Formula	Symmetry	Functional	Result
CeBa2S4	Pbam	r²SCAN+rVV10	minimum Ce–S interatomic distance 2.66 angstrom; minimum Ba–S interatomic distance 3.10 angstrom
CuLiTe	P4/nmm	r2SCAN	minimum Cu–Te interatomic distance 2.67 angstrom; minimum Li–Te interatomic distance 2.89 angstrom
Zn2Ni3Fe	P4/mmm	r2SCAN	minimum Fe–Ni interatomic distance 2.48 angstrom; minimum Ni–Zn interatomic distance 2.49 angstrom
Tl2KCs3H6	P-3m1	r²SCAN+rVV10	minimum Tl–H interatomic distance 2.02 angstrom; minimum K–H interatomic distance 2.63 angstrom; minimum Cs–H interatomic distance 3.25 angstrom
Sn6SrBa	R-3m	r2SCAN	smallest tin–tin separation d_min 3.00 angstrom; minimum Sr–Sn interatomic distance 3.47 angstrom; minimum Ba–Sn interatomic distance 3.61 angstrom
Tl2Zr2SnSe6	C2/m	r²SCAN+rVV10	minimum Zr–Se interatomic distance 2.70 angstrom; minimum Sn–Se interatomic distance 2.92 angstrom; minimum Tl–Se interatomic distance 3.20 angstrom
Zn3Ag4MgLa2	P-4m2	r2SCAN	minimum Ag–Zn interatomic distance 2.62 angstrom; minimum Mg–Ag interatomic distance 2.73 angstrom; minimum La–Zn interatomic distance 3.29 angstrom
Mg4RhPd	P4/mmm	r2SCAN	minimum Mg–Rh interatomic distance 2.67 angstrom; minimum Mg–Pd interatomic distance 2.72 angstrom
Co7Cr	P-6m2	r2SCAN	smallest cobalt–cobalt separation d_min 2.45 angstrom; minimum Cr–Co interatomic distance 2.49 angstrom
Ga2Pd4YLa	P-6m2	r2SCAN	minimum Pd–Ga interatomic distance 2.63 angstrom; minimum Y–Pd interatomic distance 2.91 angstrom; minimum La–Pd interatomic distance 3.08 angstrom
BaLa5P6	C2/m	r²SCAN+rVV10	minimum La–P interatomic distance 2.93 angstrom; minimum Ba–P interatomic distance 3.19 angstrom
AcCoH6	R-3m	r2SCAN	minimum Co–H interatomic distance 1.52 angstrom; minimum Ac–H interatomic distance 2.60 angstrom